formula; symmetry; system; functional; remark; result
body-centered cubic Nb; -; Zr at a substitutional site, substituted fraction x = 1/32; r²SCAN; doubtful; density of states within about 0.4 eV of the Fermi level 1.359 states/eV per atom
TiTaCN; No. 160; -; DFT-LDA; -; density of states within about 0.4 eV of the Fermi level 0.333 states/eV per atom
Sr₂NbTiO₆; No. 123; neutral Sr vacancy, supercell of 30 atoms; r²SCAN; -; density of states within about 0.4 eV of the Fermi level 0.129 states/eV per atom
RuCo₃Al₄; No. 123; -; GGA-PBEsol; -; density of states within about 0.4 eV of the Fermi level 0.491 states/eV per atom
Pt₃Ni₅Si₄; No. 156; Bi substituting for Si (next to 8 Ni and 3 Pt), 25% Bi-doped; GGA-PBEsol; -; density of states within about 0.4 eV of the Fermi level 0.450 states/eV per atom
Ga2AsSb; P3m1; neutral Ga-on-As antisite, 36-atom cell; GGA-PBEsol; -; density of states within about 0.4 eV of the Fermi level 0.187 states/eV per atom
NaBaInGa₂P₄; No. 111; -; GGA-PBEsol; doubtful; density of states within about 0.4 eV of the Fermi level 0.134 states/eV per atom
cubic PdSe₂; -; neutral Pd on the Se site, supercell of 24 atoms; r²SCAN; -; density of states within about 0.4 eV of the Fermi level 0.574 states/eV per atom
TaWMoP3; P3m1; C substituting for P (next to 3 Ta and 3 W), 1 in 12; r²SCAN; -; density of states within about 0.4 eV of the Fermi level 0.373 states/eV per atom
Ti₄CN₃; No. 221; -; r2SCAN+rVV10; -; "density of states within about 0.4 eV of the Fermi level 0.349 states/eV per atom; shear modulus (Hill average) 222.2 GPa; Young's modulus (Hill average) 532.8 GPa; energy of mixing from TiN and TiC in the Fm-3m structure -29.17 meV/atom; Poisson's ratio (Hill average) 0.199; longitudinal speed of sound in a polycrystal 10.54 km/s"
rock-salt InN; Fm-3m; -; DFT-LDA; -; density of states within about 0.4 eV of the Fermi level 0.044 states/eV per atom
ThSc₃As₄; No. 221; neutral Sc vacancy, supercell of 32 atoms; r²SCAN; -; density of states within about 0.4 eV of the Fermi level 0.174 states/eV per atom
Ga₄Al₂N₃P₃; No. 8; C substituting for N (site 2 of 3), 16.7% C-doped; GGA-PBEsol; -; density of states within about 0.4 eV of the Fermi level 0.106 states/eV per atom
Heusler TiCo₂Sn; No. 225; neutral Sn on the Co site, supercell of 32 atoms; GGA-PBEsol; -; "density of states within about 0.4 eV of the Fermi level 0.631 states/eV per atom; spin polarisation near the Fermi level -13.65 %; net spin moment of the cell 14.26 μB; largest spin moment on one atom 1.004 μB"
L11 PtCu; No. 166; neutral Pt on the Cu site, supercell of 32 atoms; GGA-PBE; -; density of states within about 0.4 eV of the Fermi level 0.592 states/eV per atom
bcc Fe; -; Zn at a substitutional site, substituted fraction x = 1/32; DFT-LDA; -; "density of states within about 0.4 eV of the Fermi level 1.022 states/eV per atom; spin polarisation near the Fermi level 24.09 %; net spin moment of the cell 62.82 μB; largest spin moment on one atom 2.072 μB"